Calculated properties

Compound  Space group  Case  Method  Shortest He-Al distance [Å]  Distance of He from the nearest ideal Al site (a vacated one) [Å]
tetragonal CuAl2  #140  helium interstitial (He_i), most stable site, He next to 2 Al, host Al displaced off the lattice sites  r²SCAN  2.05  1.35